When Ga substituting for In in InBiO4 (P2/c) (1 in 4) is calculated with r²SCAN, the unit cell dimension a is 4.876 Å, the b is 5.829 Å, the unit cell dimension c is 5.343 Å, the doped-site bond distance d_avg, averaged over the 6 nearest neighbours is 2.024 Å and the relative variation of the volume per atom is -3.096 %.
We ran SCAN+rVV10 on Mo2Fe (Fmmm) and found that its computed band gap is 0.0 eV.
When orthorhombic MnCo5Ni4 (Pmmm) is calculated with HSE06, the computed band gap is 0.0 eV.
We ran r2SCAN+SOC on a Zr substitutional on W (Zr_W) (next to 8 W) in cubic V3W5 (Im-3m) (on 1 of 20 sublattice sites) and found that its N(E) within ~0.4 eV of EF is 0.724 states/eV per atom.
We ran MACE-MPA-0 (machine-learned potential) on a Ta substitutional on Nb (Ta_Nb) in tetragonal NbMo7 (P4/mmm) (on 1 of 4 sublattice sites) and found that its substitution energy E_sub is -0.1 eV.
We ran HSEsol on the (010) surface of MgGa2GeO6 (C2/c) (10.4 Å film) and found that its E_vac − E_CBM is 5.1 eV.
When the monoclinic Cr2ZrS4 (001) surface (C2/m) (film 16.2 angstroms in thickness) is calculated with PBEsol, the net magnetization is 0.8 μ_B/atom.
We ran r²SCAN on the tetragonal MoRh (110) surface (P4/mmm) (film 9.6 angstroms in thickness) and found that its N(E) within ~0.2 eV of EF is 0.933 states/eV per atom.
We ran LDA on a sheet of HfTiS4 (C2/m) (3 layers) and found that its E_vac − E_CBM is 5.9 eV.
We ran HSE06 on tetragonal VPt6Pd (P4/mmm) and found that its computed band gap is 0.0 eV.
When a Bi substitutional on Pt (Bi_Pt) (site 3 of 3) in trigonal VPt3Se5Te3 (P3m1) (on 1 of 9 sublattice sites) is calculated with r2SCAN+D3(BJ), the unit cell dimension a is 3.828 Å, the unit cell dimension c is 21.80 Å, the doped-site bond distance d_avg, averaged over the 6 nearest neighbours is 2.893 Å and the relative variation of the volume per atom is 3.571 %.
We ran HSE06 on a P substitutional on O (P_O) (5-fold site) in orthorhombic Ca2ZrO4 (Pbam) (on 1 of 16 sublattice sites) and found that its substitution energy E_sub is 7.9 eV.
When tetragonal Zr4Nb4Ni (I4/mmm) is calculated with r2SCAN+rVV10 (remark: doubtful: it includes the strain energy of another functional's geometry), the alloy formation enthalpy from the I4/mmm parent compounds Zr8Ni and Nb8Ni is 129.4 meV atom⁻¹.
When orthorhombic Ti12CO3N2 (Cmm2) is calculated with HSE12s, the computed band gap is 0.0 eV.
We ran r²SCAN on hexagonal Ru5Pt (P-6m2) and found that its N(E) within ~0.2 eV of EF is 0.891 states/eV per atom.
When Si substituting for Ga in Ca2IrGaO6 (C2/m) (1 in 4) is calculated with r2SCAN+rVV10, the substitution energy E_sub is -2.5 eV.